First-principles data

Within DFT-PBE, SrP2O3N2 in Pmn21 is found to have a formation enthalpy of -1.81 eV/atom.

Within DFT-r2SCAN, NiCoMn2Se4 in I-4 is found to have a formation enthalpy of -0.57 eV/atom.

Within r²SCAN+rVV10, bismuth nickel sulfide (Bi3Ni6S5) in Cm is found to have a formation enthalpy of -0.32 eV/atom.

BaSrTi2O6 (BST50) in Fm-3m was studied in DFT-r2SCAN, where its formation enthalpy equals -3.42 eV/atom.

Within r²SCAN+U, Li2NiO2F in Immm is found to have a formation enthalpy of -2.00 eV/atom.

Within DFT-PBE, scandium ruthenium silicide (Sc3Ru2Si3) in Cmcm is found to have a formation enthalpy of -0.89 eV/atom.

SbCl3 (antimony(III) chloride) in Pnma was studied in r²SCAN+rVV10, where its formation enthalpy equals -1.10 eV/atom. When it is measured, the formation enthalpy is -381.2 kJ/mol (298 K).

Within DFT-PBE, intermetallic LaPdSn in P-62m is found to have a formation enthalpy of -0.94 eV/atom.

barium tin sulfide (BaSnS2) in P21/c was studied in DFT-r2SCAN, where its formation enthalpy equals -1.46 eV/atom.

As2SeS2 in C2 was studied in r²SCAN+rVV10, where its formation enthalpy equals -0.16 eV/atom.

PaRhZn in P-6m2 was studied in DFT-r2SCAN, where its formation enthalpy equals -0.50 eV/atom.

Within r²SCAN+U+rVV10, MoCl3 (molybdenum trichloride) in P-31c is found to have a formation enthalpy of -1.31 eV/atom. When MoCl3 (monoclinic) is measured, the formation enthalpy is -393 kJ/mol, or -1.02 eV/atom (298 K).